3C-CSi [F-43m], Ta interstitial, charge state +3, free-carrier scattering neglected, defect concentration 1 × 10²⁰ cm⁻³
functional: HSE06 (partly with r2SCAN force constants) + T-matrix and Boltzmann transport
remark: the same calculation in r2SCAN missed its lab check on dopants that give free carriers; the defect's scattering is probably a little low; may not be converged in the phonon mesh; from a small supercell, whose images affect the defect strongly; rough, as a distortion around the defect is nearly unstable
300 K lattice thermal conductivity with phonon MFPs boundary-limited to 20 nm: 25.1 W/mK
300 K lattice thermal conductivity with phonon MFPs boundary-limited to 100 nm: 44.8 W/mK
300 K lattice thermal conductivity with phonon MFPs boundary-limited to 1000 nm: 60.1 W/mK

diamond (C), Re at a substitutional site, charge state -1, free-carrier scattering neglected
functional: r2SCAN + T-matrix and Boltzmann transport
remark: this method missed its lab check on dopants that give free carriers; rough, as it's largely extrapolated to long waves
300 K lattice thermal conductivity at a defect density of 1E21 cm-3: 85.4 W/mK